Simulation summary

Task: estimate the DFT-LDA result for a parallel bilayer of BN in Ab Ab stacking (under -1% biaxial strain, stacking listed bottom to top, anions in uppercase) (remark: not checked against measurements).
Answer: energy relative to Ab Bc stacking 25.40 meV per unit cell and vertical separation between the closest atomic planes of neighboring layers 3.569 Å